Hf0.5Zr0.5O2 (polar orthorhombic Pca2₁) doped with Mg on 6.25% of the cation sublattice and charge-balanced by vacancies on 3.12% of O sites ((001) film with ε_xx = ε_yy = -2% in the film plane, one quasirandom Hf15Zr15Mg2O62 supercell, monodomain, index 1 for the long axis, index 3 for the polarization direction relative to fluorite) was studied in PBEsol (remark: not checked against measurements), where its clamped-film piezoelectric coefficient d33,f along the film normal equals 0.39 pm/V.
ZrO2 (polar orthorhombic Pca2₁) doped with Ba on 3.12% of the cation sublattice and charge-balanced by vacancies on 1.56% of O sites ((001) film with ε_xx = ε_yy = -2% in the film plane, one quasirandom Zr31BaO63 supercell, monodomain, index 1 for the long axis, index 3 for the polarization direction relative to fluorite) was studied in r²SCAN+rVV10 (remark: not checked against measurements; functionals disagree widely), where its clamped-film piezoelectric coefficient d33,f along the film normal equals -2.80 pm/V.
Within r2SCAN, Ga-substituted wurtzite Al0.67Sc0.33N (8.33% cation-site substitution) ((0001) growth plane, +1% biaxial strain, one quasi-random Al28Sc16Ga4N48 simulation cell, free of domain walls) (remark: the same calculation in r2SCAN+rVV10 missed its lab check) is found to have a clamped-film piezoelectric coefficient d33,f along the film normal of 14.26 pm/V.
Within PBEsol, Hf0.5Zr0.5O2 (polar orthorhombic Pca2₁) doped with Y on 6.25% of the cation sublattice and charge-balanced by vacancies on 1.56% of O sites ((111) film with ε_xx = ε_yy = -2% in the film plane, one quasirandom Hf15Zr15Y2O63 supercell, monodomain, index 1 for the long axis, index 3 for the polarization direction relative to fluorite) (remark: not checked against measurements) is found to have a clamped-film piezoelectric coefficient d33,f along the film normal of -3.28 pm/V.
Within r2SCAN, Al0.75Sc0.25N (wurtzite), Hf content 6.25% of cation sites, compensating cation vacancies 2.08% of cation sites ((0001) growth plane, 0% biaxial strain, one quasi-random Al32Sc12Hf3N48 simulation cell, free of domain walls) (remark: the same calculation in r2SCAN+rVV10 missed its lab check) is found to have a clamped-film piezoelectric coefficient d33,f along the film normal of 12.18 pm/V.
Within LDA, wurtzite GaN with Sc on 50% of the cation sites ((0001) film at 0% biaxial strain, one quasi-random Ga24Sc24N48 cell, single domain) (remark: the same calculation in r2SCAN+rVV10 missed its lab check) is found to have a clamped-film piezoelectric coefficient d33,f along the film normal of 22.34 pm/V.
Within LDA, Hf0.5Zr0.5O2 (polar orthorhombic Pca2₁) doped with La on 6.25% of the cation sublattice and charge-balanced by vacancies on 1.56% of O sites ((001) film with ε_xx = ε_yy = -1% in the film plane, one quasirandom Hf15Zr15La2O63 supercell, monodomain, index 1 for the long axis, index 3 for the polarization direction relative to fluorite) (remark: not checked against measurements) is found to have a clamped-film piezoelectric coefficient d33,f along the film normal of -3.96 pm/V.
wurtzite AlN alloyed with Zn and Si at 8.33% and 8.33% of the cation sites, respectively ((0001) growth plane, +3% biaxial strain, one quasi-random Al40Zn4Si4N48 simulation cell, free of domain walls) was studied in r²SCAN+rVV10 (remark: this method missed its lab check), where its clamped-film piezoelectric coefficient d33,f along the film normal equals 6.88 pm/V.
Within LDA, Hf0.5Zr0.5O2 (polar orthorhombic Pca2₁) doped with Er on 6.25% of the cation sublattice and charge-balanced by vacancies on 1.56% of O sites ((001) film with ε_xx = ε_yy = -2% in the film plane, one quasirandom Hf15Zr15Er2O63 supercell, monodomain, index 1 for the long axis, index 3 for the polarization direction relative to fluorite) (remark: not checked against measurements) is found to have a clamped-film piezoelectric coefficient d33,f along the film normal of -2.46 pm/V.
Within PBEsol, polar orthorhombic (Pca21) HfO2 with Sn on 6.25% of the cation sites ((001) film with ε_xx = ε_yy = +2% in the film plane, one quasirandom Hf30Sn2O64 supercell, monodomain, index 1 for the long axis, index 3 for the polarization direction relative to fluorite) (remark: not checked against measurements) is found to have a clamped-film piezoelectric coefficient d33,f along the film normal of -6.64 pm/V.
Within LDA, Gd-substituted wurtzite GaN (16.7% cation-site substitution) ((0001) growth plane, -1% biaxial strain, one quasi-random Ga40Gd8N48 simulation cell, free of domain walls) (remark: the same calculation in r2SCAN+rVV10 missed its lab check) is found to have a clamped-film piezoelectric coefficient d33,f along the film normal of 3.39 pm/V.
polar orthorhombic (Pca21) Hf0.5Zr0.5O2 with Y on 12.5% of the cation sites and compensating vacancies on 3.12% of the O sites ((111) film at -2% biaxial strain, one quasi-random Hf14Zr14Y4O62 cell, single domain, axis 1 the long one and 3 along the polarization as counted from fluorite) was studied in r²SCAN+rVV10 (remark: not checked against measurements), where its clamped-film piezoelectric coefficient d33,f along the film normal equals -2.41 pm/V.
Within r²SCAN+rVV10, wurtzite AlN with Mg on 8.33% of the cation sites and Zr on 8.33% of the cation sites ((0001) film at -2% biaxial strain, one quasi-random Al40Mg4Zr4N48 cell, single domain) (remark: this method missed its lab check) is found to have a clamped-film piezoelectric coefficient d33,f along the film normal of 4.14 pm/V.
the wurtzite polymorph of AlN ((0001) film strained biaxially by -2%, no domain walls) was studied in r²SCAN+rVV10 (remark: not checked against measurements), where its clamped-film piezoelectric coefficient d33,f along the film normal equals 2.65 pm/V.
Within r2SCAN, ZrO2 (polar orthorhombic, No. 29) doped with Ba and W on 6.25% and 6.25% of the cation sites respectively (fully relaxed (zero stress), one Zr28Ba2W2O64 SQS realization, single ferroelectric domain, Voigt axes 1 ∥ long lattice vector and 3 ∥ P counted from fluorite) (remark: not checked against measurements; the polar phase is strongly distorted; functionals disagree widely) is found to have a piezoelectric strain coefficient d33,f of a laterally clamped film, along c of -18.64 pm/V.
Within PBEsol, HfO2 (polar orthorhombic Pca2₁) doped with Mg on 3.12% of the cation sublattice and charge-balanced by vacancies on 1.56% of O sites ((001) film with ε_xx = ε_yy = -3% in the film plane, one quasirandom Hf31MgO63 supercell, monodomain, index 1 for the long axis, index 3 for the polarization direction relative to fluorite) (remark: not checked against measurements) is found to have a clamped-film piezoelectric coefficient d33,f along the film normal of -0.56 pm/V.